{"formula": "Ga2LuPt2Sr", "sg": "P-3m1", "xc": "r²SCAN+SOC", "formation energy [eV/atom]": -1.04}
{"formula": "In2AsSb", "sg": "I-42d", "xc": "HSE06", "formation energy [eV/atom]": -0.28}
{"formula": "As4HgMgSi2", "sg": "I-4", "xc": "r2SCAN", "formation energy [eV/atom]": -0.24}
{"formula": "AgCl2Cs2F4Tl", "sg": "I4/mmm", "xc": "PBEsol", "formation energy [eV/atom]": -1.78}
{"formula": "MgO3Zn2", "sg": "P-3m1", "xc": "MACE-MPA-0 (machine-learned potential)", "formation energy [eV/atom]": -1.90}
{"formula": "Ta4V3", "sg": "P6/mmm", "xc": "HSE06", "remark": "doubtful: it includes the strain energy of another functional's geometry", "formation energy [eV/atom]": -0.08}
{"formula": "NiSb2Zn", "sg": "P-3m1", "xc": "AM05", "formation energy [eV/atom]": -0.16}
{"formula": "ScSi2", "sg": "Cmcm", "xc": "optB86b-vdW", "remark": "doubtful: it includes the strain energy of another functional's geometry", "formation energy [eV/atom]": -0.56}
{"formula": "MoTa5", "sg": "P-3m1", "xc": "HSE06", "formation energy [eV/atom]": -0.07}
{"formula": "ordered AgBr1.5Cl0.5", "sg": "Pm", "xc": "MACE-MPA-0 (machine-learned potential)", "remark": "doubtful: it includes the strain energy of another functional's geometry", "formation energy [eV/atom]": -0.41}
{"formula": "As2Ga4InP3", "sg": "R3m", "xc": "PBEsol", "formation energy [eV/atom]": -0.31}
{"formula": "B4ScV", "sg": "Immm", "xc": "RPA@r²SCAN", "formation energy [eV/atom]": -0.82}
{"formula": "SrPdPt2O6", "sg": "Cmmm", "xc": "SCAN", "remark": "doubtful: it includes the strain energy of another functional's geometry", "formation energy [eV/atom]": -1.30}
{"formula": "AlF6Ir", "sg": "R-3", "xc": "RPA@r²SCAN", "formation energy [eV/atom]": -2.54}
{"formula": "IrMoTaTi", "sg": "F-43m", "xc": "rMS-RPBEl", "formation energy [eV/atom]": -0.61}
{"formula": "AsGaO3", "sg": "R3m", "xc": "HSE06", "formation energy [eV/atom]": -1.53}